r2SCAN gives a (102)-oriented surface of Zn<sub>3</sub>BeS<sub>4</sub> (I-42m) (top layer S, then Zn<sub>3</sub>BeS<sub>2</sub>) a tensile surface stress averaged over directions of 0.2 N/m.
r2SCAN predicts that a (111)-oriented surface of Fe<sub>3</sub>Ge (Fm-3m) (top layer a half-occupied layer of Ge, then Fe) has a tensile surface stress averaged over directions of 1.5 N/m.
r2SCAN predicts that the (10-10) surface of Na2PtC2 (P-3m1) (ending in Na over PtC2) has a tensile surface stress averaged over directions of 0.4 N/m.
r2SCAN gives a (010)-oriented surface of Cu<sub>2</sub>ZnSiTeS<sub>3</sub> (Cm) (top layer S, then Cu) a tensile surface stress averaged over directions of 0.2 N/m.
r2SCAN predicts that the (100) surface of SnB2S4 (P21/c) (ending in S over Sn) has a tensile surface stress averaged over directions of 0.3 N/m.
r2SCAN gives a (0001)-oriented surface of Ca<sub>2</sub>Ni<sub>7</sub> (R-3m) (top layer a half-occupied layer of Ni, then Ca) a tensile surface stress averaged over directions of 2.7 N/m.
r2SCAN gives the (0001) surface of MnNb3Se6 (P6322) (ending in half a plane of Mn over 3 Se) a tensile surface stress averaged over directions of 0.0 N/m.
r2SCAN gives a (100)-oriented surface of AgB<sub>2</sub>S<sub>4</sub>O<sub>16</sub> (P-1) (top layer O, then SO<sub>2</sub>) a tensile surface stress averaged over directions of 0.1 N/m.
r²SCAN+rVV10 gives the (001) surface of C10H8N14Zn (P-1) (ending in H over N) a tensile surface stress averaged over directions of 0.1 N/m.
r²SCAN+U gives a (110)-oriented surface of clinopyroxene SrCoGe<sub>2</sub>O<sub>6</sub> (top layer O, then CoO) a tensile surface stress averaged over directions of 0.9 N/m.
r2SCAN predicts that a (110)-oriented surface of rock-salt scandium monosulfide (top layer a half-occupied layer of ScS, then ScS) has a tensile surface stress averaged over directions of 1.3 N/m.
r²SCAN+U gives a (110)-oriented surface of Gd<sub>2</sub>NiO<sub>4</sub> (I4/mmm) (top layer a half-occupied layer of O, then Gd<sub>2</sub>NiO<sub>2</sub>) a tensile surface stress averaged over directions of -0.4 N/m.
r2SCAN predicts that a (10-11)-oriented surface of CaNi<sub>5</sub> (P6/mmm) (top layer a half-occupied layer of Ni, then Ni and CaNi<sub>2</sub>) has a tensile surface stress averaged over directions of 0.8 N/m.
r2SCAN gives a (010)-oriented surface of Ba<sub>2</sub>YCu<sub>5</sub>S<sub>6</sub> (C2/m) (top layer Ba<sub>2</sub>YCu<sub>5</sub>S<sub>6</sub>, then Ba<sub>2</sub>YCu<sub>5</sub>S<sub>6</sub>) a tensile surface stress averaged over directions of 0.7 N/m.
r²SCAN+rVV10 predicts that a (100)-oriented surface of Sr<sub>3</sub>Al<sub>2</sub>Bi<sub>4</sub> (C2/c) (top layer a half-occupied layer of Sr, then Bi) has a tensile surface stress averaged over directions of 0.4 N/m.
r2SCAN predicts that the (001) surface of LaAuOSe (Cmme) (ending in half a plane of Au over Se) has a tensile surface stress averaged over directions of -0.5 N/m.